Computed values

antiperovskite Ca₃BiN by DFT-r2SCAN → formation energy -1.22 eV per atom
orthorhombic CaPb₃Se₄ [Cmmm, orthorhombic] by r²SCAN+rVV10 → κ_L along a at 300 K (BTE, r2SCAN) 1.60 W/m·K, lattice thermal cond. κ_latt ∥ b (T = 300 K, r2SCAN, Boltzmann eq.) 1.46 W/m·K, lattice thermal conductivity κ_L in the c direction at 300 K from the phonon BTE with the r2SCAN functional 1.63 W/m·K, phonon mean-free-path at a normalised accumulated thermal conductivity of 0.5 at 300 K (Peierls–Boltzmann equation, r²SCAN) 15.3 nm, average LTC at 300 K excluding isotope scattering, from r2SCAN Boltzmann transport calculations 1.57 W/m·K, 4ph scattering rate Γ_4ph normalised by the total rate for heat-carrying modes at 300 K (BTE with r2SCAN force constants) 12.5 %